When MoS$_4$W [Pmmn, orthorhombic] is calculated with r2SCAN+rVV10, the total magnetic moment per atom is 0.00 μ_B/atom.